Simulation summary

MnCrTe2I (Pnma, orthorhombic)
functional: r²SCAN+rVV10
V/N: 27.7 Å^3/atom

Pb4Y3F17 (R-3)
functional: r²SCANh
V/N: 13.8 Å^3/atom

BaMg4GeSb2 (P4/mmm, tetragonal)
functional: HSEsol
V/N: 26.7 Å^3/atom

YbIrAs (P-62m, hexagonal)
functional: r2SCAN
V/N: 17.9 Å^3/atom

Tb2Ir2Zn (Immm)
functional: r2SCAN
V/N: 19.9 Å^3/atom

CsAgFeTe2 (I-4m2, tetragonal)
functional: r²SCAN+rVV10
V/N: 31.1 Å^3/atom

Li4NbS2Cl3 (P-6m2, hexagonal)
functional: HSE06+D3
V/N: 14.8 Å^3/atom

NaZrSiN3 (Cmcm)
functional: PBE
V/N: 14.1 Å^3/atom